CCSD(T)//PBE0-D3(BJ) gives the gas-phase reaction PF3 + H2O → PF2(OH) + HF (remark: not checked against measurements; the barrier from the reactants' complex may be much higher) a ΔH^‡ at 298 K for one step, referenced to isolated reactants of 147.7 kJ/mol. r²SCAN predicts that the asymmetric 35.4° grain boundary (1 -4 1)/(-11 -4 5) (Σ27) in L12 Al3Lu has an excess volume divided by interface area, δV of 0.46 Å, a minimum Al–Al separation of 2.54 Å, a minimum Al–Lu separation of 2.75 Å and a minimum Lu–Lu separation of 3.16 Å. r²SCAN predicts that As substituting for Si at the coincidence interface of C54 TiSi2(001) with Si-terminated 3C-SiC(111) (one solute atom per 0.59 nm², matched at 3:7 surface cells, rotated by 10.7°, SiC strained by 1.6% and 1%, with a the shortest axis and c the longest) (remark: not checked against measurements; an idealized interface, with no sites tried inside the SiC) has an energy to move a solute from a substitutional site in bulk TiSi<sub>2</sub> to the TiSi<sub>2</sub> fracture surface (negative if bound) of -0.88 eV. LC-ωPBE-D3(BJ)/SMD//B3LYP-D4 with no outer waters and a literature proton hydration energy gives the aqueous equilibrium C3H5O3⁻ ⇌ C3H4O3²⁻ + H⁺ (ligand, in any protonation state: L-lactate) (remark: the same calculation in ωB97M-V/SMD missed its lab check; the method's mean absolute error on like measurements is 3.8 log units) a pKa value at 25 °C of 29.1. RPBE on r2SCAN+rVV10 geometries predicts that a shorted capacitor of wurtzite AlN (0001) between Pd(111) electrodes (8 cation planes thick, fcc Pd strained to fit the film, abrupt single-domain model) (remark: the same calculation in r2SCAN+rVV10 missed its lab check; includes any change in the interface's bonding) has a Φ<sub>n</sub>(P away from electrode) − Φ<sub>n</sub>(P toward electrode) of 0.36 eV. r2SCAN-D4//ωB97X-D3(BJ) gives the gas-phase dissociative ionization e⁻ + MnMe(CO)2 → Mn(CO)2⁺ + CH3 + 2 e⁻ (remark: not checked against measurements) a minimum energy thermochemically required for the reaction at 0 K of 8.77 eV. RPBE//r2SCAN+rVV10 predicts that the etch step (*O)2SiF2 + H2(g) → (*O)SiHF2 + *OH (H2 breaking the Si-O back bond) on hydroxylated α-quartz SiO<sub>2</sub>(0001) (9.7 geminal silanols/nm²) (1.44 nm² cell) (remark: r2SCAN+rVV10 missed its lab check on barriers; a higher saddle may lie on the way; a lower path may exist) has an activation energy E<sub>a</sub> with respect to the adsorbed reactant state of 2.55 eV, a transition-state energy relative to the separated reactants of 2.57 eV and an E<sub>a</sub> (reverse) of 1.35 eV. rev-vdW-DF2 predicts that S-doped Rh(100) (one substitutional S in the topmost layer) (S relaxes off the site) has a vertical offset of S above the highest atoms of the clean substrate of 1.27 Å, an off-site relaxation distance of sulfur of 2.33 Å, a distance between S and the closest Rh atom of 2.27 Å, a partial charge on S from Bader analysis of -0.27 e and a largest host-lattice atomic displacement u<sub>max</sub> of 0.07 Å. transition-state theory on r2SCAN+rVV10 gives Mo(CO)6 adsorbed on a full inhibitor layer of thiophene (bound by thiophene → C4H4S*; 2.7 per nm²), less one molecule per cell, on bare W(110) surface (1.48 nm² cell) (remark: not checked against measurements; with estimated vibrations) an Arrhenius activation energy E<sub>a</sub>,des for desorption of the intact molecule, T = 250 °C of 0.50 eV, a log10(ν<sub>des</sub> / s⁻¹) for desorption of the intact molecule at 250 °C of 16.4, a log10 of the molecular desorption rate constant in s⁻¹ at 150 °C of 10.4, a log10 of the molecular desorption rate constant in s⁻¹ at 250 °C of 11.6 and a log10 of the molecular desorption rate constant in s⁻¹ at 350 °C of 12.3. r2SCAN + harmonic transition-state theory predicts that V_O near the a-Al<sub>2</sub>O<sub>3</sub>/bixbyite-In<sub>2</sub>O<sub>3</sub>(001) interface (0.1 Å into the amorphous Al2O3 from interface 1, total charge +1, reaction: H in the O vacancy → the vacancy + H on a nearby anion) (remark: one path at one site in one model; only H's modes are counted; no tunnelling; not checked against measurements) has a forward H/D kinetic isotope effect at 125 °C of 2.0, a forward H/D kinetic isotope effect at 400 °C of 1.6, a deuterium kinetic isotope effect (k<sub>H</sub>/k<sub>D</sub>) for the backward reaction at 125 °C of 5.3 and a deuterium kinetic isotope effect (k<sub>H</sub>/k<sub>D</sub>) for the backward reaction at 400 °C of 2.7. RPBE//rev-vdW-DF2 predicts that splitting of chemisorbed AlH(CH<sub>3</sub>)<sub>2</sub>Br into adsorbed AlH(CH<sub>3</sub>)<sub>2</sub> and a bromine adatom on Al-terminated Al<sub>3</sub>Ti(110) has an activation energy from the adsorbed reactant of 0.16 eV. r2SCAN+rVV10 gives a 180° wall with an (010) wall plane in the polar o-phase (Pca2_1) of Hf<sub>0.5</sub>Zr<sub>0.5</sub>O<sub>2</sub> (with the tetragonal pattern reversed and the polar layers in register, which is locally Pbca, cations ordered in planes that alternate along a) a ⟨d(Hf)⟩ in the domain interior of 2.144 Å, a ⟨d(Zr)⟩ in the domain interior of 2.159 Å, a ⟨d(Hf)⟩ at the DW of 2.142 Å, a ⟨d(Zr)⟩ at the DW of 2.157 Å, a Zr mean bond length (moving domain wall, transition state) of 2.187 Å and a Hf mean bond length (moving domain wall, transition state) of 2.171 Å. transition-state theory on ωB97M-V//r2SCAN+rVV10 predicts that the reaction NH2* → NH* + H* (decomposition of an adsorbed fragment; the group's H moves to a surface N atom that is three or more bonds from its site, and its N atom bonds to a surface Al atom that is two bonds from its site) at two bonded surface atoms (Al-NH2 and N-H) on otherwise unpassivated AlN(10-10) surface (1.23 nm² cell) (remark: r2SCAN+rVV10 missed its lab check on barriers) has a base-10 logarithm of the rate constant (s⁻¹) at 1100 °C, with an intermediate as the initial state of 7.2, a base-10 logarithm of the rate constant (s⁻¹) at 1350 °C, with an intermediate as the initial state of 8.1 and a base-10 logarithm of the rate constant (s⁻¹) at 1600 °C, with an intermediate as the initial state of 8.8. RPBE//r2SCAN+rVV10 predicts that the reaction N-H* + Zr(NMe2)4 → N-Zr(NMe2)3* + HNMe2 (first ligand exchange) on Si(100)-(2×1) fully terminated by H–Si–Si–NH<sub>2</sub> dimers, all oriented the same way along the row (1.18 nm² cell) (remark: r2SCAN+rVV10 missed its lab check on barriers) has a reaction barrier with respect to the adsorbed initial state of 0.55 eV, a transition-state energy relative to the separated reactants of 1.26 eV, a ΔE‡_rev (adsorbed products → TS) of 0.47 eV and an effective activation barrier E<sub>eff</sub> (maximum height of any state above any preceding state, desorption included) of 1.26 eV. LAK predicts that Al on Pt's site in a stack of amorphous HfO2 between Pt(111) electrodes (in the electrode's outer plane at interface 1, at a site bonded to 1 O + 9 Pt, 9.9×10¹³ per cm²) (remark: one site in one model; run without spin) has an aluminum Bader charge of 2.35 e. r2SCAN molecular dynamics gives one impact of a neutral 6.8 eV Xe atom on bare Pt(111) (incident at 30° from the normal, on a line that passes 1.75 Å from Pt at the top and 1.50 Å from Pt at the top, slab at 0 K) (remark: one trajectory, not a mean) a final kinetic energy of the remaining atoms after 420 fs of 1.37 eV, a net potential energy gained by the end of the 420 fs simulation of 1.54 eV and a dissipated energy E<sub>diss</sub> from damping that mimics the surrounding solid (end of run, 420 fs) of 0.99 eV. LAK with a full core hole on r2SCAN geometries predicts that an O atom (neighbours Zn at 1.93 Å (which has 5 O), In at 1.99 Å (5 O), In at 2.11 Å (6 O)) in amorphous In-Zn-O with In:Zn = 1:1 (defect-free, quenched sample 3, 1 eV broadening, energy scale calibrated to ZnO's measured peak) (remark: such values missed their lab check; a learned potential made the glass) has a leading-edge position of the O K-edge XAS at σ<sub>abs</sub> = 0.25 Mb of 531.32 eV, a spectral centroid E<sub>c</sub> of the oxygen K-edge absorption in the range 528 to 548 eV of 538.43 eV, a location of the 1st of 4 maxima in the O K-edge absorption cross-section of 533.7 eV, an E<sub>peak</sub> (O K-edge XAS, 2nd of 4 peaks) of 538.1 eV, an energy of the 3rd of 4 peaks in the O K-edge XAS spectrum of 541.1 eV and an O K-edge XAS peak position (4th of 4 peaks) of 546.9 eV. r²SCAN gives amorphous InGaZnO<sub>4</sub> with an O vacancy, quenched at a rate of 3 K/ps (168-atom sample no. 2, Fermi level at the conduction band minimum, against ½O2) (remark: a learned potential made the glass; not checked against measurements) a formation energy at the most stable site in charge state +2 of 2.11 eV and a formation energy at the most stable site in charge state 0 of 2.94 eV. LDA gives an antiparallel-stacked SnSe<sub>2</sub> bilayer (interlayer sliding, AbC AcB → AbC BaC) (sites lettered from the bottom, anions in capitals) (remark: not checked against measurements) a shear-type domain boundary energy (Frenkel-Kontorova) of 0.925 eV/nm, a line energy of a tensile domain wall in the Frenkel-Kontorova model of 1.513 eV/nm and a domain wall (DW) width (tensile type, Frenkel-Kontorova estimate) of 4.39 nm. r²SCAN predicts that a Ti atom occupying a Hf lattice site in zircon-type hafnium(IV) silicate (in its lowest form at each charge) (remark: the supercell may bias an open shell's anisotropy; not checked against measurements) has a lowest eigenvalue of the elastic dipole tensor in charge state -2, with the Fermi level at the VBM (positive for lattice expansion) of 6.5 eV, an intermediate principal value of the elastic dipole tensor (positive = expansive) for charge state -2, Fermi level at the VBM of 9.0 eV and a P<sub>max</sub>(q = -2, E<sub>F</sub> = E<sub>VBM</sub>), largest eigenvalue of the elastic dipole tensor (positive = expansion) of 13.1 eV. RPBE + transition-state theory with r2SCAN vibrations predicts that the Si self-interstitial in osmium monosilicide (space group Pm-3m, cubic) (remark: the same calculation in r2SCAN missed its lab check on diffusion in compounds; the barrier is too low for transition-state theory) has a log10(D<sub>defect</sub> / cm² s⁻¹) at 300 °C of -3.7. r2SCAN+rVV10 gives the reaction Y(NH3)2* + 3 F* → Y vacancy + YF3(NH3)2(g) at a top Y atom (originally bonded to 8 F) on YF<sub>3</sub>(010) surface (1.66 nm² cell) (remark: not checked against measurements; a state may be metastable) a desorption energy of the etching product of 4.67 eV. binary-encounter-Bethe (BEB) theory on Hartree-Fock orbitals with an ωB97M-V threshold gives gaseous SnCl3(NiPr2) (name: trichloro(diisopropylamido)tin) (remark: not checked against measurements) a Maxwell-averaged electron ionisation rate coefficient ⟨σv⟩ at T<sub>e</sub> = 2 eV of 5e-16 m³/s, a Maxwell-averaged electron ionisation rate coefficient ⟨σv⟩ at T<sub>e</sub> = 3 eV of 4.4e-15 m³/s, a Maxwell-averaged electron ionisation rate coefficient ⟨σv⟩ at T<sub>e</sub> = 5 eV of 3.2e-14 m³/s and a Maxwell-averaged electron ionisation rate coefficient ⟨σv⟩ at T<sub>e</sub> = 10 eV of 1.9e-13 m³/s. r2SCAN on r2SCAN+rVV10 geometries predicts that a surface Mo atom (bonded to 10 Mo, and to Si and Cl of the adsorbate; 0.1 Å above the adsorbate-free surface's top heavy atom) beside reacted SiH2Cl2 (split into SiH2 (on Mo) and 2 × Cl (on Mo)) on bare Mo(110) (coverage 0.89 per nm²) (remark: other products may be lower) has a Bader charge on Mo in the ground state of 0.16 e and a Bader charge on Mo in the core-hole state, including the charge of the hole of -0.31 e.